{"compound": "wurtzite-stannite copper zinc germanium sulfide", "space_group": "Pmn21, orthorhombic", "system": "point defect B_Ge, 1 in 4", "method": "MACE-MPA-0 (machine-learned potential)", "energy of substitution [eV]": 0.26}
{"compound": "LiVSe2", "space_group": "R3m", "system": "Sn substituting for V, 1 in 7", "method": "r²SCAN", "remark": "doubtful: the cells may be in different spin or electronic states, so their differences needn't come from the stated change", "energy of substitution [eV]": 1.16}
{"compound": "Sc4Pt3Ag", "space_group": "R-3m, rhombohedral", "system": "point defect Ti_Sc (8-fold site), 1 in 16", "method": "r2SCAN+SOC", "remark": "doubtful: it includes the strain energy of another functional's geometry", "energy of substitution [eV]": 0.87}
{"compound": "Pt2AgSe4", "space_group": "I41/amd, tetragonal", "system": "point defect Pd_Pt, 1 in 8", "method": "r²SCAN", "energy of substitution [eV]": 0.07}
{"compound": "chalcopyrite CuBSe2", "space_group": "I-42d, tetragonal", "system": "point defect Hf_Cu, 1 in 8", "method": "vdW-DF2", "remark": "doubtful: it includes the strain energy of another functional's geometry", "energy of substitution [eV]": 2.59}
{"compound": "chalcopyrite magnesium silicon phosphide", "system": "point defect Be_Mg, 1 in 10", "method": "SCAN+rVV10", "remark": "doubtful: it includes the strain energy of another functional's geometry", "energy of substitution [eV]": 0.89}
{"compound": "Sn3GeS3Se5", "space_group": "P3m1, trigonal", "system": "point defect In_Sn (site 2 of 3), 1 in 12", "method": "MACE-MPA-0 (machine-learned potential)", "remark": "doubtful: it includes the strain energy of another functional's geometry", "energy of substitution [eV]": 0.19}
{"compound": "gallium(II) sulfide", "space_group": "R-3m, rhombohedral", "system": "point defect Ge_S, 1 in 14", "method": "SevenNet-l3i5 (machine-learned potential)", "remark": "doubtful: it includes the strain energy of another functional's geometry", "energy of substitution [eV]": 2.55}
{"compound": "Nb3Te", "space_group": "Pm-3n, cubic", "system": "point defect Br_Te, 1 in 16", "method": "r²SCAN", "energy of substitution [eV]": 2.53}
{"compound": "Y6Pt13Ga4", "space_group": "Im-3m, cubic", "system": "point defect Ir_Pt (6-fold site), 1 in 26", "method": "GGA-PBEsol", "energy of substitution [eV]": 0.69}
{"compound": "ScAl2B3N6", "space_group": "Cm, monoclinic", "system": "point defect Ge_Al (site 2 of 2), 1 in 6", "method": "GGA-PBEsol", "energy of substitution [eV]": 3.91}
{"compound": "beta-germanium nitride", "system": "point defect Li_Ge, 1 in 18", "method": "vdW-DF-cx", "remark": "doubtful: it includes the strain energy of another functional's geometry", "energy of substitution [eV]": 4.13}